| Crystal | Space group | Case | Theory | Remark | Result |
|---|---|---|---|---|---|
| Ta2V3CN4 | P3m1 | - | GGA-PBEsol | - | single-crystal elastic constant C33 860.1 GPa; single-crystal elastic constant C44 214.5 GPa; VRH Poisson's ratio 0.222; polycrystalline longitudinal elastic wave velocity vl 7.968 km/s; transverse acoustic velocity vT in polycrystalline form 4.763 km/s; Debye temperature from elastic constants 742.0 K |
| ordered Ta3Te1.5S0.5 | Amm2 | - | vdW-DF3-opt2 | - | cell volume per atom 21.6 Å3/atom |
| V2S3 | R-3c | - | HSE | - | formation energy -0.98 eV atom⁻¹ |
| Be3Mg3Se4Te2 | P3m1 | - | GGA-PBEsol | doubtful | total (electronic + ionic) dielectric constant 8.8 |
| PtNb4 | Fmmm | - | HSE | - | formation energy -0.27 eV atom⁻¹ |
| ZrMg2S4 | C2/m | - | MACE-MPA-0 (machine-learned potential) | - | K0 40 GPa |
| ScSi2 | P6/mmm | - | GGA-PBEsol | - | formation energy -0.46 eV atom⁻¹ |
| Pt2TiS2Se4 | P3m1 | lattice fixed to that of HfPt2S2Se4 | r2SCAN+D3(BJ) | - | nearest-neighbor distance averaged over all atoms 2.488 angstrom; ⟨d⟩ from the Ti site to its 6 NNs 2.533 angstrom |
| HfGe5N8 | I-4 | - | MS-PBEl | doubtful: the cell and its end members may not have kept one structure | mixing energy relative to Hf3N4 and Ge3N4 in the I-43d structure 70.00 meV atom⁻¹ |
| ZrTe2 | R-3m | - | rVV10 | - | D(E) averaged from about 0.2 eV below to about 0.2 eV above EF 0.305 states/eV per atom; Fermi-surface average of vF 4.515 10⁵ m/s |
| Li3BrI2 | Imm2 | - | r²SCAN | - | a-axis lattice constant 4.413 angstrom; lattice parameter b 13.24 angstrom; c-axis length 6.185 angstrom; mass density 3.257 g/cm^3; nearest-neighbor distance averaged over all atoms 2.619 angstrom; average distance from I to its 4 nearest neighbors 2.768 angstrom |
| BaCa3MgTe5 | Cm | - | GGA-PBEsol | - | ⟨d⟩ from the Mg site to its 6 NNs 3.052 angstrom |
| ordered Na0.5Li0.5AuPbTe2 | P2 | [100] axis strained by -3%, remaining dimensions unchanged | PET-OMat-S (machine-learned potential) | without LO-TO splitting | ω_max(Γ) 208 cm⁻¹ |
| LiBSiS4 | I-4 | - | GGA-PBEsol | - | formation energy -0.78 eV atom⁻¹ |
| InScSrO4 | Cmc2_1 | - | r2SCAN+D3(BJ)-ATM | doubtful: it includes the strain energy of another functional's geometry | mixing energy relative to SrSc2O4 and SrIn2O4 in the Cmcm structure 15.07 meV atom⁻¹ |
| Zn3SnSe3Te | P3m1 | - | HISS | - | electron effective mass 0.82 m_e |
| In3Tl2Cl2Br3 | Cm | - | GGA-PBEsol | - | K0 21 GPa |
| Ca2SnGeCl8 | P-1 | - | HSE | doubtful: it includes the strain energy of another functional's geometry | mixing energy relative to CaSnCl4 and CaGeCl4 in the C2/m structure 2.570 meV atom⁻¹ |
| ordered K0.5Na0.25Li0.25CuSe | C2/m | - | rVV10 | doubtful: it includes the strain energy of another functional's geometry | formation energy -0.66 eV atom⁻¹ |
| Zn3Ag3PdCo2Sc3 | Imm2 | - | PBEsol+DMFT | - | computed band gap Eg 0.00 eV |
| AlIn3N3Sb | R3m | - | GGA-PBEsol | without LO-TO splitting | ω_max(Γ) 587 cm⁻¹ |
| GaCuPt2 | Cmmm | - | PET-MAD-S 1.6 (machine-learned potential) | - | formation energy -0.50 eV atom⁻¹ |
| PtO2 | P63mc | -1% biaxial strain in the (0001) plane | r2SCAN+D3(BJ) | - | out-of-plane strain normal to (0001) 1.254 % |
| MgAl2Se4 | I-42m | - | GAM | - | cell volume per atom 26.7 Å3/atom |